Computed values

single iron adatom at the B-type step edge, with its triangular microfacet, on rhodium (111) | transition-state theory on r²SCAN+rVV10 with PBEsol's prefactor (remark: this method missed its lab check on barriers; the slab's magnetism may be an artefact) | k_hop,down per path (T = 25 °C) 0.75 s⁻¹ | k_hop,down per path (T = 100 °C) 250 s⁻¹ | k_hop,down per path (T = 250 °C) 180000 s⁻¹ | k_hop,down per path (T = 400 °C) 7.2e+06 s⁻¹
single chromium adatom at an A-type step, with its square microfacet, on Ir(111) | transition-state theory on RPBE with r²SCAN+rVV10's prefactor (remark: the same calculation in r2SCAN+rVV10 missed its lab check on barriers) | k_hop,down per path (T = 25 °C) 5.9e+06 s⁻¹ | k_hop,down per path (T = 100 °C) 8.1e+07 s⁻¹ | k_hop,down per path (T = 250 °C) 1.6e+09 s⁻¹ | k_hop,down per path (T = 400 °C) 8.5e+09 s⁻¹